First-principles data

* Ga vacancy with added 3 H near the interface of SiO2 on the polar faces of GaN, 3.3 Å into the GaN from interface 1, the Ga face, (0001), of GaN against SiO2: r2SCAN meta-GGA (remark: one site in one model; this method missed its lab check) d(N-H), q = 0 1.015 Å, harmonic N-H bond-stretching frequency, q = 0 3495 cm-1, anharmonic N–H stretching frequency, charge state 0 3343 cm-1, harmonic N-D stretch wavenumber at charge state 0 2554 cm-1, anharmonic N-D stretch wavenumber at charge state 0 2472 cm-1
* O on N's site with added H near the interface of Al2O3 on GaN(0001), 6.2 Å into the GaN from interface 2, the N face, (000-1), of GaN against Al2O3: r2SCAN meta-GGA (remark: one site in one model; the passivant doesn't stay bonded at the defect; this method missed its lab check) d(N-H), q = +2 1.008 Å, harmonic N-H bond-stretching frequency, q = +2 3584 cm-1, anharmonic N–H stretching frequency, charge state +2 3450 cm-1, harmonic N-D stretch wavenumber at charge state +2 2619 cm-1, anharmonic N-D stretch wavenumber at charge state +2 2546 cm-1
* NH2-treated Si dangling bond (N3 back-bonded) near the Si3N4/GaN interface on the polar faces, 1.0 Å into the amorphous Si3N4 from interface 2, the N face, (000-1), of GaN against Si3N4: r2SCAN meta-GGA (remark: one site in one model; this method missed its lab check) d(N-H), q = 0 1.008 Å, harmonic N-H bond-stretching frequency, q = 0 3576 cm-1, anharmonic N–H stretching frequency, charge state 0 3420 cm-1, harmonic N-D stretch wavenumber at charge state 0 2613 cm-1, anharmonic N-D stretch wavenumber at charge state 0 2529 cm-1